Computed values

Crystal  Symmetry  Case  Theory  Remark  Mean density of states in a window of roughly ±0.2 eV centred on EF [states/eV per atom]
CaRhGa3  I4mm  (100) face, 8.4 Å thick film  r2SCAN meta-GGA  -  0.520
Ni2ZnAl2  P-3m1  (0001) face, 4.9 Å thick film  r2SCAN meta-GGA  doubtful  0.463